crystal	symmetry	case	method	remark	result
YNi2Al	P4/mmm	-	HSE	-	theoretical band gap 0.0 eV
Ca2LaTaO6	R-3	P = 10 GPa	r²SCAN	-	length of lattice vector a 5.830 Å; unit-cell edge length c 13.78 Å; crystal density 6.090 g/cm3; average nearest-neighbor distance 2.067 Å; minimum distance from Ca to its nearest neighbors 2.247 Å; maximum first-shell bond length around calcium 2.518 Å
AgGeSb	P6_3mc	-	GGA-PBEsol	-	theoretical band gap 0.0 eV
Ag2In2GeO6	C2/m	-	HSE	-	E_form -1.2 eV/atom
CuNCO	Cmcm	-	PBE0	-	theoretical band gap 3.8 eV
TiZn2	P-3m1	on the lattice of ScZn2	r2SCAN+SOC	-	density of electronic states g(E) within roughly 0.2 eV on either side of the Fermi level 0.655 states/eV per atom
ZrVS3Te	P3m1	-	rVV10	-	density of electronic states g(E) within roughly 0.2 eV on either side of the Fermi level 0.612 states/eV per atom; spin polarisation of the electronic states near the Fermi level 65.47 %; highest spin magnetic moment among all atomic sites 1.245 Bohr magnetons
BeMgCd2Te3Se	Cm	-	GGA-PBEsol	-	V/N 29 Å^3/atom
Sc3TiIr4	P4/mmm	-	MACE-MPA-0 (machine-learned potential)	doubtful: it relaxed to a cell whose proportions differ from the given one's by over 8%; without LO-TO splitting	highest phonon wavenumber at q = 0 (without LO–TO splitting) 307 1/cm
Ag4RhCu	I422	-	r²SCAN	-	V/N 17 Å^3/atom
CuIn2AsSe2	I-4m2	+3% biaxial strain in the (001) plane	r²SCAN	without LO-TO splitting	highest phonon wavenumber at q = 0 (without LO–TO splitting) 215 1/cm
Hg2Mg3S3Te2	R3m	-	GGA-PBEsol	-	lowest zone-center optical phonon frequency (negative if imaginary) 18.41 1/cm
PbSiC	Imm2	-	HSE	-	lowest zone-center optical phonon frequency (negative if imaginary) 56.76 1/cm
AlB2N2P	I-4m2	P = 10 GPa	GGA-PBEsol	doubtful	c-axis lattice thermal conductivity at 300 K 93.37 W/m·K
ScTiP2	P4/mmm	-	GGA-PBEsol	-	bulk modulus K 123 GPa
fcc platinum	-	-	DFT-LDA	-	density of electronic states g(E) within roughly 0.4 eV on either side of the Fermi level 1.487 states/eV per atom
MgSc2GeN4	I-42m	-	GGA-PBEsol	-	Debye temperature (elastic) 508.1 K
TaAg2In	F-43m	-	PET-OMAD-S (machine-learned potential)	-	lowest zone-center optical phonon frequency (negative if imaginary) 102.9 1/cm
MgLaZnIn2	I4mm	-	HSE	-	lowest zone-center optical phonon frequency (negative if imaginary) 68.82 1/cm
ScPt3Al2	P4/mmm	-	OFR2	-	E_form -1.1 eV/atom
rock-salt InN	Fm-3m	+3% uniaxial strain along [110], other dimensions held	HSE	-	lowest zone-center optical phonon frequency (negative if imaginary) 222.0 1/cm
TaRh2B4	Immm	+0.75% uniaxial strain along [001]	HSE	-	V/N 9 Å^3/atom
Sn2HfGeN4	Cm	-	r²SCAN	-	minimum distance from Ge to its nearest neighbors 1.828 Å; maximum first-shell bond length around germanium 1.894 Å
AlInO2	I4mm	-2% [110] uniaxial strain	GGA-PBEsol	-	energy relative to the unstrained structure 4.864 meV atom⁻¹; axial stress under uniaxial loading (tensile positive) -5.330 GPa
Heusler Ru2MnGa	Fm-3m	-	r2SCAN+SOC	not the ground state	theoretical band gap 0.0 eV
KAsTe2	R3m	-	AK13	-	effective mass of electrons 0.23 mₑ
FrCsAt2	P4/mmm	under biaxial strain of +0.8% in the (001) plane	GGA-PBEsol	without LO-TO splitting	highest phonon wavenumber at q = 0 (without LO–TO splitting) 52 1/cm
PtNiTe4	P2/m	-	vdW-DF3-opt1	-	V/N 24 Å^3/atom
PtTiNb2S8	P3m1	under biaxial strain of +1.2% in the (0001) plane	r2SCAN+D3(BJ)	-	(0001) out-of-plane strain -0.843 %
Ag4Co	I4/m	-	GGA-PBEsol	-	density of electronic states g(E) within roughly 0.2 eV on either side of the Fermi level 0.780 states/eV per atom; spin polarisation of the electronic states near the Fermi level -62.94 %; highest spin magnetic moment among all atomic sites 1.707 Bohr magnetons
Rb2MgSiTe4	I-42m	-	BLYP	-	C13 4.37 GPa; C33 42.19 GPa; C44 3.58 GPa; isotropic Poisson ratio (VRH) 0.297; longitudinal wave speed cL in a polycrystal 2.333 km s⁻¹; aggregate shear-wave velocity VS 1.254 km s⁻¹
InSbS4	P2/m	-1% [010] uniaxial strain	optPBE-vdW	-	lowest zone-center optical phonon frequency (negative if imaginary) 67.05 1/cm